Calculated properties

Task: estimate the r²SCAN+rVV10 result for SrMg2Bi2 [P-3m1].
Answer: Mg quadrupolar coupling magnitude 0.280 MHz, highest zero-field quadrupole resonance frequency of the Mg nuclei 0.084 MHz, principal EFG component V$_{zz}$ at the Bi site 1.77 ×10²¹ V/m², η$_{Q}$(Bi) 0.00, Bi quadrupolar coupling magnitude 18.0 MHz and highest zero-field quadrupole resonance frequency of the Bi nuclei 3.00 MHz

Q: What does DFT (r2SCAN) give for ScTiPd4Al2 [P4/mmm]?
A: The DOS at E$_{F}$ is 0.53 per eV per atom.

Task: estimate the DFT (r2SCAN) result for Hf$_{4}$ZnGa$_{3}$ [Pmm2].
Answer: 400–700 nm absorption cross section per volume of a sphere in water in the small-particle limit 19 μm²/μm³ and 700–1350 nm absorption cross section per volume of a sphere in water in the small-particle limit 6.9 μm²/μm³

Task: estimate the DFT (r2SCAN) result for Mg$_{5}$Au$_{4}$Al [P4/mmm].
Answer: imaginary dielectric function ε$_{2}$ (interband only) at 0.5 eV 84, imaginary dielectric function ε$_{2}$ (interband only) at 0.75 eV 45, imaginary dielectric function ε$_{2}$ (interband only) at 1 eV 43, imaginary dielectric function ε$_{2}$ (interband only) at 1.25 eV 44, imaginary dielectric function ε$_{2}$ (interband only) at 1.5 eV 31 and imaginary dielectric function ε$_{2}$ (interband only) at 2 eV 12